Calculated properties

## Pnma CaSc2O4(100) on P63/mmc MoTe2(0001)
r²SCAN+rVV10 with HSE06 band edges results
VBO (CaSc2O4 relative to MoTe2): -0.365 eV
CBO (CaSc2O4 relative to MoTe2): 3.62 eV

## InSb (110) (F-43m)/Mg2Sn (110) (Fm-3m) interface
r²SCAN+rVV10 with HSE06 band edges results
VBO (InSb relative to Mg2Sn): -0.524 eV
CBO (InSb relative to Mg2Sn): -0.348 eV

## Bi2MoO6 (110) (Pca21)/CaHI (001) (P4/nmm) interface
r²SCAN+rVV10 with HSE06 band edges results
VBO (Bi2MoO6 relative to CaHI): -0.398 eV
CBO (Bi2MoO6 relative to CaHI): -1.27 eV

## Pmc21 ScAlN2(010) [wurtzite (10-10)] on I4/mmm Ca4P2O(001)
r²SCAN+rVV10 with HSE06 band edges results
VBO (ScAlN2 relative to Ca4P2O): -1.49 eV
CBO (ScAlN2 relative to Ca4P2O): 0.688 eV

## SiO2 (110) (I-42d)/TiO2 (101) (I41/amd) interface
r²SCAN+rVV10 with HSE06 band edges results
VBO (SiO2 relative to TiO2): -0.948 eV
CBO (SiO2 relative to TiO2): 3.29 eV

## ZnTe (100) (F-43m)/AlN (10-10) (P63mc) interface
r²SCAN+rVV10 with HSE06 band edges results
VBO (ZnTe relative to AlN): 2.12 eV
CBO (ZnTe relative to AlN): -1.49 eV

## Ag2SO4 (011) (Fddd)/BaTiO3 (11-20) (R3m) interface
r²SCAN+rVV10 with HSE06 band edges results
VBO (Ag2SO4 relative to BaTiO3): -0.330 eV
CBO (Ag2SO4 relative to BaTiO3): -0.834 eV

## I4/mmm Ba4As2O(001) on Fm-3m CaS(100), fit 2
r²SCAN+rVV10 with HSE06 band edges results
VBO (Ba4As2O relative to CaS): 1.54 eV
CBO (Ba4As2O relative to CaS): -0.719 eV

## InAs (111)A (F-43m)/Bi2GeTe4 (0001) (R-3m) interface
r²SCAN+rVV10 with HSE06 band edges results
VBO (InAs relative to Bi2GeTe4): 0.116 eV
CBO (InAs relative to Bi2GeTe4): 0.0636 eV

## RbCl (110) (Fm-3m)/SrAl4O7 (001) (C2/c) interface
r²SCAN+rVV10 with HSE06 band edges results
VBO (RbCl relative to SrAl4O7): -1.20 eV
CBO (RbCl relative to SrAl4O7): -0.497 eV

## CuInO2 (11-20) (R-3m)/SrTiO3 (110) (Pm-3m) interface
r²SCAN+rVV10 with HSE06 band edges results
VBO (CuInO2 relative to SrTiO3): 1.78 eV
CBO (CuInO2 relative to SrTiO3): 0.133 eV

## Cu2O (110) (Pn-3m)/CuGaO2 (01-12) (R-3m) interface
r²SCAN+rVV10 with HSE06 band edges results
VBO (Cu2O relative to CuGaO2): 0.602 eV
CBO (Cu2O relative to CuGaO2): 0.113 eV

## CsO (011) (Immm)/CuInS2 (110) (I-42d) interface
r²SCAN+rVV10 with HSE06 band edges results
VBO (CsO relative to CuInS2): 0.323 eV
CBO (CsO relative to CuInS2): 2.36 eV

## HfO2 (100) (P42/nmc)/RbO (001) (Immm) interface
r²SCAN+rVV10 with HSE06 band edges results
VBO (HfO2 relative to RbO): -4.38 eV
CBO (HfO2 relative to RbO): -1.57 eV

## GaP (110) (F-43m)/RuSb2 (110) (Pnnm) interface
r²SCAN+rVV10 with HSE06 band edges results
VBO (GaP relative to RuSb2): -0.197 eV
CBO (GaP relative to RuSb2): 1.49 eV

## Al5C3N (0001) (P63/mmc)/AgInS2 (101) (I-42d) interface
r²SCAN+rVV10 with HSE06 band edges results
VBO (Al5C3N relative to AgInS2): 0.631 eV
CBO (Al5C3N relative to AgInS2): 1.48 eV

## P-3m1 HfS2(0001) on F-43m SiC(111)B
r²SCAN+rVV10 with HSE06 band edges results
VBO (HfS2 relative to SiC): -0.641 eV
CBO (HfS2 relative to SiC): -1.02 eV

## TlAlF4 (001) (P4/mmm)/CaO (100) (Fm-3m) interface
r²SCAN+rVV10 with HSE06 band edges results
VBO (TlAlF4 relative to CaO): -1.67 eV
CBO (TlAlF4 relative to CaO): -1.72 eV

## P-31m BaSb2O6(10-11) on Fd-3m Si(110), fit 2
r²SCAN+rVV10 with HSE06 band edges results
VBO (BaSb2O6 relative to Si): -3.72 eV
CBO (BaSb2O6 relative to Si): 0.0273 eV

## RbCl (110) (Fm-3m)/SrTiO3 (110) (Pm-3m) interface
r²SCAN+rVV10 with HSE06 band edges results
VBO (RbCl relative to SrTiO3): -0.781 eV
CBO (RbCl relative to SrTiO3): 2.18 eV

## BaO2 (110) (I4/mmm)/Ag2ZnSiO4 (010) (Pc) interface
r²SCAN+rVV10 with HSE06 band edges results
VBO (BaO2 relative to Ag2ZnSiO4): 0.585 eV
CBO (BaO2 relative to Ag2ZnSiO4): 2.26 eV

## Fm-3m GeTe(100) on P63/mmc MoSe2(0001)
r²SCAN+rVV10 with HSE06 band edges results
VBO (GeTe relative to MoSe2): 0.948 eV
CBO (GeTe relative to MoSe2): -0.172 eV

## WS2 (0001) (P63/mmc)/Ca2V2O7 (001) (P-1) interface
r²SCAN+rVV10 with HSE06 band edges results
VBO (WS2 relative to Ca2V2O7): 2.08 eV
CBO (WS2 relative to Ca2V2O7): -0.924 eV

## Dy2O3 (110) (Ia-3)/SnS (100) (Pnma) interface
r²SCAN+rVV10 with HSE06 band edges results
remark: 4f levels left out
VBO (Dy2O3 relative to SnS): -2.82 eV
CBO (Dy2O3 relative to SnS): 1.44 eV